{"compound": "β-phase Si3N4 (0001) surface with areal densities of 6.0 NH2/nm² and 6.0 NH/nm²", "system": "band of the N-H stretch of hydrogen-bonded NH2 bonded to Hf and Si (one mode per cell) at the reacting site after the step N-H* + HfBr4 → N-HfBr3* + HBr, 1.5 nm² supercell", "method": "DFT (PBEsol)", "remark": "not checked against measurements; the product may have lower forms; rough, from few k-points", "sum of the two in-plane components of the infrared intensity per cell [km/mol]": 460}